Calculated properties

With r2SCAN+rVV10, we obtain for Cs₂SbH in Pnma an atomic volume of 47 Å³/atom. With r2SCAN, we obtain for ZrRuPtIn in I-4m2 an atomic volume of 17 Å³/atom. Calculations on MnCoNi₂ in I4/mmm with r2SCAN yield an atomic volume of 11 Å³/atom. Calculations on HfFe2Al10 in Cmcm with r2SCAN yield an atomic volume of 15 Å³/atom. With r2SCAN, we obtain for Hf₃RhCu₂Al₃ in P6̄2m an atomic volume of 16 Å³/atom. With r2SCAN, we obtain for Ba6RhPd in P-31c an atomic volume of 49 Å³/atom. Calculations on Sc8GaTe3 in Pm with r2SCAN yield an atomic volume of 23 Å³/atom. With r2SCAN+rVV10, we obtain for CsEuInTe3 in Cmcm an atomic volume of 40 Å³/atom. Calculations on Y2Mn12As7 in P-6 with r2SCAN yield an atomic volume of 16 Å³/atom. With r2SCAN, we obtain for Fe2Rh3Al in Cmmm an atomic volume of 13 Å³/atom. Calculations on Eu₄AsS₃ in I4/mmm with r2SCAN+rVV10 yield an atomic volume of 26 Å³/atom. Calculations on Y₃Cu₂Ga₉ in Immm with r2SCAN yield an atomic volume of 18 Å³/atom.